Simulation summary

Crystal; Space group; Method; Remark; Result
Ca2MgPd4Al3; P-4m2, tetragonal; r2SCAN; -; volume 19 Å³/atom
Ca6AlFeO2; Fm-3m, cubic; r2SCAN; doubtful; net moment 0.3 μB/atom
Ti6MoFe; I4/mmm; PBEsol; -; density of states within about 0.2 eV of the Fermi level 1.352 states/eV per atom
Sr3Sc4O9; R3, rhombohedral; MACE-MPA-0 (machine-learned potential); -; lowest optical phonon at the zone centre (negative if imaginary) 77.73 cm⁻¹